DFT results

We ran r2SCAN on Zn4Sn3O10 in P-1 and found that its G-modulus is 46 GPa and its modulus of elasticity in tension is 123 GPa.
When LiTiAlB6 in P6mm is calculated with r2SCAN, the G-modulus is 128 GPa and the modulus of elasticity in tension is 302 GPa.
We ran r²SCAN+rVV10 on CuCl2 in Pnnm and found that its G-modulus is 14 GPa and its modulus of elasticity in tension is 36 GPa.
We ran r2SCAN on GaAl2P3 in Amm2 and found that its G-modulus is 46 GPa and its modulus of elasticity in tension is 116 GPa.